1. Si(001)-(2×1) surface terminated with hydrogen except at the reaction site, band of the wag of NH2 bonded to Ge (mixed with the Ge-N stretch of NH2 bonded to Ge; one mode per cell) at the reacting site after the step NH3(g) → NH2* + H* (at the two atoms of one dimer (bare Ge and bare Ge)), cell area 2.4 nm²: r2SCAN+rVV10 (remark: the product may have lower forms) harmonic wavenumber 526 cm-1, harmonic wavenumber with D in place of H 429 cm-1
2. bilayer of GaSe-type GaInSe2 (Se-Ga-In-Se from the bottom) sliding from AbbA BccB to AbbA CaaC stacking, stacking listed bottom to top, anions in uppercase: LDA (remark: not checked against measurements) peak interlayer shear stress (out of AbbA BccB stacking) 358 MPa